Ba8Au2P (space group C2/m); MACE-MPA-0 (machine-learned potential); lowest optical phonon frequency at Γ (imaginary shown as negative): 25.93 cm-1
BaYCo2O5 (space group P4/mmm), neutral missing Ba atom, 36-atom simulation cell; BEEF-vdW; density of states N(E) averaged over approximately EF ± 0.4 eV: 0.789 states/eV per atom; electron spin polarization in an energy window around EF: -43.29 %; total magnetization of the cell: 18.42 Bohr magnetons; largest local magnetic moment (spin contribution): 1.912 Bohr magnetons
Zr2RhNiCu2In2 (space group P-4m2); r2SCAN meta-GGA; density of states N(E) averaged over approximately EF ± 0.4 eV: 0.545 states/eV per atom
Fe4Pt3Ni7 (space group P4/mmm), Co incorporated on the Fe sublattice (site 2 of 2), doped with 25% cobalt; DFT (PBEsol); unit-cell edge length a: 2.584 Å; lattice parameter c: 24.62 Å; average distance from the dopant site to its 12 nearest neighbors: 2.494 Å; per-atom volume change ΔV/V0: -0.430 %
(100) Ti4NbGa3 surface (space group I4/mmm), 6.5 Å thick layer; DFT (PBEsol); surface energy γ: 2.05 J/m^2
Pt4Cu3Al3 (space group P3m1), neutral missing Pt atom (next to 4 Al and 4 Cu), vs. pure elements, 30 atoms/cell; r2SCAN+SOC; E_f: 1.90 eV
MgCd4O5 (space group I4/m); HSE06 hybrid DFT; unit-cell edge length a: 7.315 Å; lattice parameter c: 4.619 Å; crystal density: 7.443 g/cc; mean NN distance: 2.224 Å; shortest nearest-neighbor distance: 2.154 Å
In3Ga3AsSb5 (space group P3m1), neutral missing In atom (site 3 of 3), 36-atom simulation cell; GAM; calculated E_gap (HOMO-LUMO): 0.000 eV
D022 VPd3 (space group I4/mmm), Fe incorporated on the Pd sublattice (site 2 of 2), substituted fraction x = 1/24; r2SCAN meta-GGA (remark: doubtful: the cells may be in different spin or electronic states, so their differences needn't come from the stated change); substitutional energy: -0.13 eV
SrCoGa5 (space group P4/mmm), Hf incorporated on the Sr sublattice, substituted fraction x = 1/4; DFT (PBEsol); substitutional energy: -1.05 eV
AgCu3Al2 (space group P3m1), (11-20) surface, 4.1 Å film; r2SCAN meta-GGA; mean NN distance: 2.476 Å; z_max − z_min of the slab's atomic positions: 2.949 Å; shortest nearest-neighbor distance: 2.366 Å
HfZr5C3O2 (space group Cm); HSE06 hybrid DFT; calculated band-gap energy: 0.00 eV
BaMo3Te3 (space group P63/m); r2SCAN-L; density of states N(E) averaged over approximately EF ± 0.4 eV: 0.590 states/eV per atom
Pt2AuAg3 (space group P-3m1); GAM; density of states N(E) averaged over approximately EF ± 0.4 eV: 0.369 states/eV per atom
Ag2ZnGeS4 (space group Pmn21), (010) surface, 13.9 Å film; HSE06 hybrid DFT; IP: 5.93 eV
α′-Ag3In (space group Pm-3m), Ni substituting for Ag, 8.33% Ni; DFT (PBEsol); density of states N(E) averaged over approximately EF ± 0.4 eV: 0.345 states/eV per atom
GdCo9Si2 (space group I41/amd); r2SCAN meta-GGA; density of states N(E) averaged over approximately EF ± 0.4 eV: 0.985 states/eV per atom; electron spin polarization in an energy window around EF: -54.66 %; largest local magnetic moment (spin contribution): 6.653 Bohr magnetons
HfV2MoO6 (space group R3); r2SCAN meta-GGA; magnetic moment: 0.20 μB per atom
(100) Li2SrGeS4 surface (space group I-42m), 6.5 Å thick layer; SOGGA (remark: doubtful: it includes the strain energy of another functional's geometry); surface energy γ: 0.46 J/m^2
CdGa2GeO6 (space group C2/c); MACE-MPA-0+D3(BJ) (machine-learned potential); volume: 13.0 Å^3/atom
LiPrGe (space group P-62m); r2SCAN meta-GGA; magnetic moment: 0.67 μB per atom
Ca3Ir2Si4 (space group C2/m), Ta substituting for Ca (8-fold site), 1 in 9; r2SCAN meta-GGA; substitutional energy: 2.04 eV
In6Al5GeP10Sb2 (space group P3m1), intermediate defect pair; HSE06 hybrid DFT; density of states N(E) averaged over approximately EF ± 0.4 eV: 0.097 states/eV per atom
NbMo3 (space group Fm-3m), (110) surface, 8.9 Å film; DFT (PBEsol); surface energy γ: 3.00 J/m^2
TaNb2Mn3 (space group P4/mmm); r2SCAN meta-GGA; unit-cell edge length a: 3.049 Å; lattice parameter c: 9.152 Å; crystal density: 10.37 g/cc; mean NN distance: 2.640 Å; shortest nearest-neighbor distance: 2.638 Å
ordered Mg0.5Hg0.5S0.25Te0.75 (space group Cm); r2SCAN meta-GGA; unit-cell edge length a: 7.789 Å; length of lattice vector b: 4.511 Å; lattice parameter c: 14.60 Å; crystal density: 5.596 g/cc; mean NN distance: 2.689 Å; average distance d_avg from S to the 4 nearest atoms: 2.625 Å
GeSe2 (space group Fdd2), Re incorporated on the Ge sublattice (site 1 of 2), substituted fraction x = 1/12; r2SCAN+rVV10; total magnetization of the cell: 1 Bohr magnetons; largest local magnetic moment (spin contribution): 0.607 Bohr magnetons
SrIrCuZn (space group R3m), (11-20) surface, 8.6 Å film; HSE06 hybrid DFT; density of states N(E) averaged over approximately EF ± 0.2 eV: 0.341 states/eV per atom
Au4Zn3In (space group P4/mmm), neutral Au vacancy, 32-atom cell; HSE06 hybrid DFT; density of states N(E) averaged over approximately EF ± 0.4 eV: 0.236 states/eV per atom
Ca2Ta2O7 (space group Fd-3m), Fe incorporated on the Ta sublattice, substituted fraction x = 1/8; HSE06 hybrid DFT (remark: doubtful); calculated maximum gap around the Fermi energy: 0.799 eV
AcHO2 (space group P21/m); DFT (PBEsol); volume: 14.5 Å^3/atom
(100) SrAuZn3 surface (space group I4mm), 6.4 Å thick layer; r2SCAN+SOC (remark: doubtful); density of states N(E) averaged over approximately EF ± 0.2 eV: 0.489 states/eV per atom